{"compound": "the reaction Ru(cyclo[CCHCHCHCH])(C2H5)(CO)2* → Ru(C2H5)(CO)2* + cyclo[CCHCHCHCH]* on Ru(0001)", "method": "harmonic transition-state theory on optB88-vdW//rev-vdW-DF2", "remark": "the same calculation in rev-vdW-DF2 missed its lab check on barriers", "log10 of the site-normalized backward rate constant in s⁻¹ at unit coverages, 300 °C": 6.6}
{"compound": "reaction Ti(N(CH3)2)2Cl2* → Ti(N(CH3)2)2Cl* + Cl* on Si-terminated C54-TiSi2(111)", "method": "harmonic transition-state theory on RPBE//rev-vdW-DF2", "log10 of the site-normalized backward rate constant in s⁻¹ at unit coverages, 300 °C": 6.6, "base-10 logarithm of the reactive sticking coefficient at 300 °C": -18.5}